The (010) surface of CsZnInP2 (space group C2/m, #12) (4.2 Å film) was studied in PBEsol, where its surface energy per unit area equals 0.44 J m⁻². The (100) surface of YTiNbIr2 (space group I-4m2, #119) (6.5 Å film) was studied in rev-vdW-DF2 (remark: doubtful: it includes the strain energy of another functional's geometry), where its surface energy per unit area equals 2.13 J m⁻². Within HISS, the (101) surface of Hf4Ru5Sn (space group P4/mmm, #123) (9.5 Å film) (remark: doubtful: it includes the strain energy of another functional's geometry) is found to have a surface energy per unit area of 3.06 J m⁻². Within r²SCAN+D3(BJ)+SOC, the (010) surface of RbHg2InTe4 (space group I222, #23) (4.4 Å film) is found to have a surface energy per unit area of 0.19 J m⁻².